DFT results

Task: estimate the GGA-PBEsol result for BiFeCaSrO6 (F-43m).
Answer: volume 13.1 A^3/atom

Q: What does rSCAN give for the barium zirconium germanide BaZrGe2 (Pmn21) ([010] axis strained uniaxially by +1%)?
A: The density of electronic states g(E) within roughly 0.2 eV on either side of the Fermi level is 0.533 states/eV per atom.

Task: estimate the r²SCAN result for the barium strontium iridium oxide BaSrIrO4 (I4mm) (remark: doubtful: it includes the strain energy of another functional's geometry).
Answer: formation enthalpy -2.16 eV per atom

Task: estimate the GGA-PBEsol result for ZrSi4C5 (P3m1).
Answer: formation enthalpy -0.12 eV per atom

Task: estimate the GGA-PBEsol result for the yttrium gallium nitride YGaN2 (P3m1) ((0001)-plane biaxial strain: +2.4%, cell clamped out of plane).
Answer: average nearest-neighbour interatomic distance 2.046 angstrom, minimum distance from Y to its nearest neighbors 2.187 angstrom and maximum first-shell bond length around yttrium 2.339 angstrom

Task: estimate the rev-vdW-DF2 result for Ge2SbGaS5 (P3m1).
Answer: lattice parameter a 3.768 angstrom, c 15.19 angstrom, theoretical density 4.419 g/cm^3 and average nearest-neighbour interatomic distance 2.607 angstrom

Q: What does PET-MAD-S 1.6 (machine-learned potential) give for quartz (silica) (P3221) ([0001] axis strained uniaxially by +1%)?
A: The energy relative to the unstrained structure is 0.399 meV/atom and the uniaxial stress (tension positive) is 1.007 GPa.

Q: What does r²SCAN give for the indium aluminum nitride In2AlN3 (P-3m1) (at 8 GPa) (remark: doubtful)?
A: The directionally averaged hole effective mass (harmonic mean) is 0.679 m_e.